Calculated properties

Q: What does r²SCAN+rVV10 give for the AlN (0001) face bearing NH$_{3}$ on one in four first-layer Al atoms and NH$_{2}$ on all the others, once it has adsorbed 1.0 HCl/nm² (simulation cell with a 1.00 nm² cross-section parallel to the surface) (remark: a rebuilt layer, which a real surface needn't reach; from a provisional projection; the polar slab has an unscreened field)?
A: The mean ICOHP per H-N bond, added H with 1 N neighbors is -9.12 eV and the mean BO(H–N) by ICOBI, added H bonded to 1 N is 0.82.